[DD-RSH-CAM] ordered Mg₀.₅Zn₀.₅Se (P4̄m2, No. 115), Na_Mg center, atomically ordered alloy (remark: this method missed its lab check): q_min (lowest stable charge state) = -1 e
[HSE06 on r2SCAN geometries] a-InGaO (In:Ga = 1:2), O atom (bonded to 2 Ga at 1.80 to 1.99 Å), no defects, quench #5 (remark: such values missed their lab check; a learned potential made the glass): C_Q(¹⁷O) = 5.82 MHz
[PBEsol on HSE06 geometries] SiO₂ on InGaZnO₄ (both amorphous), interstitial O (charge -2; 4.4 Å into the amorphous InGaZnO4 from the interface; nearest its centre are O at 0.0 Å, Ga at 1.9 Å and Ga at 1.9 Å) in a stack (remark: atoms' shifts narrowly missed their lab check; one small model of the interface; atoms move off their sites): defect-induced initial-state O 1s binding-energy shift for one atom 2.6 Å from the defect center (highest value among 3 site types at that distance) = -0.55 eV, change in O 1s binding energy on introducing the defect (initial-state model, 3-atom average at 2.7 Å from the defect centre) = -0.47 eV, defect-induced In 3d BE shift in the initial-state approximation (one atom, 3.1 Å from the defect center) = -0.71 eV, defect-induced O 1s BE shift in the initial-state approximation (one atom, 3.2 Å from the defect center) = -0.49 eV, defect-induced chemical shift of the oxygen 1s binding energy (initial state, one atom, 3rd highest value among 3 environments at 3.4 Å from the defect centre) = -0.84 eV, initial-state O 1s BE shift due to the defect for the atom with the 2nd highest of 3 distinct values 3.4 Å from its center = -0.31 eV
[r2SCAN+rVV10] near-interface Si dangling bond with three O back-bonds at SiO₂/Si-strained Si₀.₇₅Ge₀.₂₅(001), 3.6 Å into the amorphous SiO2 from interface 2, total charge 0, reaction: Si-H + H2S → Si-SH + H2 (remark: one path at one site in one model; the products have a lower arrangement; not checked against measurements): E_a,rev = 1.97 eV, energy change of the reaction (products minus reactants) = -0.27 eV
[RPBE on rescaled r2SCAN geometries] Ru (P63/mmc), C-F pair (interstitial C and F off-centre on a vacant Ru site), 96-site supercell (remark: not checked against measurements; may include binding to the vacancy beside F; the interaction reaches far, so further shells and periodic images may matter): binding energy of the lowest-energy configuration found (positive = attractive) = 0.749 eV
[r2SCAN+rVV10] Mo(110) (clean), band of the symmetric C-H stretch of CH3 bonded to Si (one mode per cell) at the reacting site before the step F* + SiMe3* → SiMe3F (earlier: SiMe3F dissociates at its bond to F), slab model with a cell area of 1.1 nm² (remark: not checked against measurements): integrated IR absorption intensity per cell, polarised along the surface normal = 8.6 km/mol
[RPBE] RuSi (Pm-3m), interstitial O next to a vacancy of Si (remark: not checked against measurements): defect formation energy relative to the lowest-energy O site at the Ru-rich limit where a native defect becomes spontaneous = 0.25 eV, defect formation energy relative to the lowest-energy O site at the Si-rich limit where a native defect becomes spontaneous = 2.73 eV, defect formation energy relative to the lowest-energy O site, with chemical potentials halfway between their extremes = 1.49 eV
[r2SCAN + T-matrix and Boltzmann transport] rutile tin dioxide (P4₂/mnm, No. 136), Fe_Sn center, charge state -1, 5 unpaired electrons, free-carrier scattering neglected, defect concentration 1 × 10²⁰ cm⁻³, directionally averaged (remark: this method missed its lab check on dopants that give free carriers; the defect's scattering is probably a little low; leaves out scattering by the defect's spin or reorientation): lattice thermal conductivity at room temperature with defect scattering from force-constant changes only = 41.1 W/(m·K)
[RPBE ΔSCF on r2SCAN+rVV10 geometries] clean C54 TiSi₂(001) surface, surface Ti atom (bonded to H and 8 Si, and to Si of the adsorbate; level with the adsorbate-free surface's top heavy atom; one of 2 alike) beside intact adsorbed SiH3, at a coverage of 0.64/nm² (remark: its lab check passed, but had no case like this; the thin slab distorts; the surface is metastable, as it has a lower form): E_B(Ti 2p3/2) − E_B(substrate Ti 2p3/2) = 0.51 eV
[HISS] defect complex of an oxygen vacancy and an added chlorine atom near the a-Al₂O₃/a-SiO₂ heterointerface, 1.2 Å from interface 1 on the amorphous Al₂O₃ side (remark: one site in one model; shallow levels aren't counted; includes a wider rearrangement of the stack): equilibrium trap charge state with E_F at E_v of a-Al₂O₃ = 1 e, equilibrium charge state at E_F = E_C in a-Al₂O₃ = -1 e
[r2SCAN on r2SCAN+rVV10 geometries] α-cristobalite SiO₂(101) with 4.9 Q³ silanols/nm², Cl atom (in Cl2Hf; bonded to Hf; accepting an H bond from O; one of 2 alike) of the adsorbed product of the step O-HfCl3* + H → O-HfCl2* + HCl (earlier: HfCl4 binds at O-H and loses Cl as HCl), at a coverage of 0.61/nm² (remark: the product may have lower forms): atoms-in-molecules (AIM) charge on Cl in the ground state = -0.68 e, Bader charge of Cl with the core hole (hole charge included) = 0.05 e, Bader electron gain ΔN of the adsorbate in response to core ionization (overestimates the transferred charge) = 0.17
[r2SCAN+rVV10 on r2SCAN geometries] an extra Ir atom in amorphous CaMgSi2O6, charge +2, Fermi level at mid-gap, mean over cells' lowest sites (remark: not checked against measurements; a learned potential made the glass): formation energy in the Ir-rich limit (bulk Ir reference) = 4.23 eV, solution energy referenced to the isolated Ir atom = -3.34 eV
[CCSD(T)//ωB97X-D3(BJ)] the gas-phase protolysis SiF3OCH3 + CH3OH → SiF2(OCH3)2 + HF: enthalpy change from reactants to products at 298 K = 30.8 kJ/mol
[DD-PBE0 on HSE06 geometries] diamond cubic silicon (Fd3̄m, No. 227), (Sn_Si + Te_Si) complex, charge +1, spin 1/2, about C3v symmetry, nucleus: Si with 4 Si at 2.35 to 2.36 Å, 4.47 Å from the atom with the most spin, mean of 3 alike (remark: probably depends on the cell's size; the isotropic part lacks core polarization): isotropic ²⁹Si hyperfine parameter A_iso = -17.4 MHz, b(²⁹Si) (A∥ = a + 2b) = 0.09 MHz
[r2SCAN ΔSCF on r2SCAN+rVV10 geometries] hydroxylated monoclinic HfO2(001), with 7.6 bridging OH per nm², N atom (in C11H24N3Zr; bonded to 2 C and Zr, and to Hf of the surface) of reacted ZrCp(NMe2)3 (turned into C11H24N3Zr (with H from the slab, on Hf and O)), coverage 0.95 per nm² (remark: its lab check passed, but had no case like this; other products may be lower): BE(N 1s) relative to E_vac of the surface prior to adsorption (single-line experimental calibration) = 402.95 eV
[r2SCAN ΔSCF on r2SCAN+rVV10 geometries] (0001) surface of β-Si₃N₄ with NH₂ and NH coverages of 6.0 and 6.0 nm⁻², C atom (in a molecule with no bond to the surface; bonded to 2 H and 2 C) of intact adsorbed Si(nPr)(OMe)3, at a coverage of 0.67/nm² (remark: its lab check passed, but had no case like this): BE(C 1s) relative to E_vac of the surface prior to adsorption (single-line experimental calibration) = 289.77 eV
[LAK on r2SCAN geometries] amorphous In-Zn oxide (In:Zn = 5:1), In atom (bonded to 6 O; 3.99 Å from the defect) at an O vacancy holding one H (charge -1; as H on metal; the missing O was bonded to 4 In; nearest metals In at 1.9 Å, In at 2.0 Å, In at 2.3 Å, In at 2.9 Å and Zn at 3.7 Å) (remark: such values missed their lab check, which had only other elements; a learned potential made the glass; it may ionize in a larger cell; metals trap two of the electrons, and in HSE06 such forms are almost never as stable as charge +1): C_Q (e²qQ/h) of ¹¹⁵In = 110 MHz
[PBEsol on HSE06 geometries] bixbyite indium oxide (Ia3̄, No. 206), (Al_In + Al_In) complex, charge +1, spin 1/2, on the In site with 6 O at a mean 2.18 Å and the In site with 6 O at a mean 2.19 Å, about C1 symmetry, nucleus: Al with 5 O at 1.84 to 1.95 Å, part of the defect, 2.85 Å from the atom with the most spin (remark: the isotropic part lacks core polarization): ²⁷Al isotropic hyperfine coupling constant = -2.36 MHz, ²⁷Al anisotropic hyperfine constant b (A∥ = a + 2b) = 0.38 MHz
[r2SCAN+rVV10 with PBEsol's Born charges and ε∞] coherent, periodic (110) multilayer of perovskite-phase BaTiO₃ and CaTiO₃, 1 and 1 cation planes in turn, stress-free, space group Amm2, pseudocubic axes a ≤ b, single domain at 0 K and fixed strain (remark: this method missed its lab check; functionals give different forms of the perovskite cell; the cell is polar, so this may be a frozen ferroelectric's response): finite-field dielectric constant along the stacking direction between ±1 MV/cm = 32.8, field-induced polarisation at E = 1 MV/cm out of plane, stiffer polarity = 2.77 μC/cm2, stored energy density at 1 MV/cm applied perpendicular to the layers, stiffer field sense = 1.37 J/cm³, induced P at 1 MV/cm across the layers, softer sense = 2.86 μC/cm2, dielectric energy density at 1 MV/cm normal to the layers, softer field direction = 1.43 J/cm³
[GGA-PBEsol] copper (Cu) (Fm3̄m, No. 225), zinc impurity atom on the (111) facet, unreconstructed (557) slab with close-packed, square-faceted steps and 12.4 Å terraces, Zn embedded in the outermost layer on step-foot Cu sites at 7.6 Å intervals along the step: Δz above the unrelaxed step-edge atoms = -1.93 Å, in-plane offset Δx from the unrelaxed step edge in the step-down direction = 1.54 Å, shortest Zn-Cu interatomic distance = 2.50 Å
[binary-encounter-Bethe (BEB) theory on Hartree-Fock orbitals with an ωB97M-V threshold] gaseous Co(CO)(NO)(PMe3), name: carbonyl(nitrosyl)(trimethylphosphine)cobalt (remark: not checked against measurements; its ionization threshold is unsure; spin-contaminated): k_iz (Maxwellian, T_e = 2 eV) = 7e-16 m³/s, k_iz (Maxwellian, T_e = 3 eV) = 4e-15 m³/s, k_iz (Maxwellian, T_e = 5 eV) = 2.2e-14 m³/s, k_iz (Maxwellian, T_e = 10 eV) = 1.2e-13 m³/s
[r²SCAN] Zr segregant at the Ta-terminated Mo(110)/WC-type TaN(0001) coincidence interface, one solute per 1.05 nm² of interface, lattice-matched at 15:14 surface cells with a 0.4° twist, mismatch strain of 1.4% and -0.7% taken up by TaN (remark: not checked against measurements; an idealized interface, with no sites tried inside the TaN; the host has moments that may be an artifact): free-surface segregation energy in molybdenum, solute on the Mo fracture surface, referenced to a bulk substitutional site (negative if bound) = -1.06 eV
[LAK on r2SCAN geometries] a-InZnO (In:Zn = 1:5), Zn atom (bonded to 4 O; 3.75 Å from the defect) at interstitial H (charge -1; as a hydroxyl; nearest metals Zn at 2.4 Å, Zn at 2.6 Å, Zn at 2.7 Å, Zn at 2.9 Å and Zn at 3.0 Å) (remark: such values missed their lab check; a learned potential made the glass; it may ionize in a larger cell; metals trap two of the electrons, and in HSE06 such forms are almost never as stable as charge +1): ⁶⁷Zn quadrupolar coupling constant C_Q = 23.3 MHz
[transition-state theory with Eckart tunneling on PBE0-D3(BJ)//ωB97X-D3(BJ)] gas-phase abstraction Ti(CH3)2Cp2 + NH2 → Ti(CH2)(CH3)Cp2 + NH3 (remark: not checked against measurements): log₁₀ of the rate coefficient in cm³ molecule⁻¹ s⁻¹ at 100 °C in the high-pressure limit = -13.6, log₁₀ of the rate coefficient in cm³ molecule⁻¹ s⁻¹ at 200 °C in the high-pressure limit = -13.5, log₁₀ of the rate coefficient in cm³ molecule⁻¹ s⁻¹ at 300 °C in the high-pressure limit = -13.4, log₁₀ of the rate coefficient in cm³ molecule⁻¹ s⁻¹ at 400 °C in the high-pressure limit = -13.3